Within PET-OMat-S (machine-learned potential), cubic Cd<sub>4</sub>SeS<sub>3</sub> [#215] is found to have a ΔH<sub>mix</sub> relative to CdS (F-43m) and CdSe (F-43m) of 4.451 meV per atom.
Within LDA, cubic Cd<sub>4</sub>Se<sub>3</sub>S [#215] (remark: doubtful: it includes the strain energy of another functional's geometry) is found to have a ΔH<sub>mix</sub> relative to CdS (F-43m) and CdSe (F-43m) of 4.623 meV per atom.